According to HSE06 with spin–orbit coupling, wurtzite GaSb [P63mc] has a ratio of a-axis electrical conductivity to relaxation time at 300 K without doping of 7.2e-05 ×10¹⁸ per Ω m s, a ratio of a-axis electrical conductivity to relaxation time at 600 K without doping of 0.026 ×10¹⁸ per Ω m s, a ratio of a-axis electrical conductivity to relaxation time at 900 K without doping of 0.25 ×10¹⁸ per Ω m s, an intrinsic σ/τ along c at 300 K of 1.1e-05 ×10¹⁸ per Ω m s, an intrinsic σ/τ along c at 600 K of 0.0062 ×10¹⁸ per Ω m s and an intrinsic σ/τ along c at 900 K of 0.098 ×10¹⁸ per Ω m s. According to r²SCAN with spin–orbit coupling, CuIn5Se4S4 [P-42m] (remark: The undoped crystal's own electrons and holes change the coefficient by 10 μV/K or more up to 10¹⁹ per cm³ at 600 K and up to 10²⁰ at 900 K, and the second set's often at heavier doping and lower temperature too. Those values, of which some even have their sign reversed, hang on the gap, and on giving electrons and holes the same relaxation time. r2SCAN usually makes a gap too narrow. HSE06 gives these bands a gap of 1.34 eV; The holes are so heavy that they may hop rather than move in bands, which the calculation assumes) has a ratio of a-axis electrical conductivity to relaxation time at 600 K without doping of 0.036 ×10¹⁸ per Ω m s, a ratio of a-axis electrical conductivity to relaxation time at 900 K without doping of 0.42 ×10¹⁸ per Ω m s, an intrinsic σ/τ along c at 600 K of 0.033 ×10¹⁸ per Ω m s and an intrinsic σ/τ along c at 900 K of 0.38 ×10¹⁸ per Ω m s. According to r²SCAN with spin–orbit coupling, BaAg2SiSe4 [I-42m, no. 121] (remark: The undoped crystal's own electrons and holes change the coefficient by 10 μV/K or more up to 10¹⁸ per cm³ at 900 K, and the second set's often at heavier doping and lower temperature too. Those values hang on the gap, and on giving electrons and holes the same relaxation time. r2SCAN usually makes a gap too narrow. HSE06 gives these bands a gap of 1.21 eV) has a ratio of a-axis electrical conductivity to relaxation time at 600 K without doping of 0.0029 ×10¹⁸ per Ω m s, a ratio of a-axis electrical conductivity to relaxation time at 900 K without doping of 0.052 ×10¹⁸ per Ω m s, an intrinsic σ/τ along c at 600 K of 0.0016 ×10¹⁸ per Ω m s and an intrinsic σ/τ along c at 900 K of 0.028 ×10¹⁸ per Ω m s. At the r²SCAN with spin–orbit coupling level, Ag2ZnO4 [I41/a] (remark: The undoped crystal's own electrons and holes change the coefficient by 10 μV/K or more up to 10¹⁹ per cm³ at 900 K, and the second set's often at heavier doping and lower temperature too. Those values, of which some even have their sign reversed, hang on the gap, and on giving electrons and holes the same relaxation time. r2SCAN usually makes a gap too narrow. HSE06 gives these bands a gap of 2.18 eV) shows an undoped electrical conductivity over relaxation time at 600 K of 0.00095 ×10¹⁸ per Ω m s and an undoped electrical conductivity over relaxation time at 900 K of 0.039 ×10¹⁸ per Ω m s.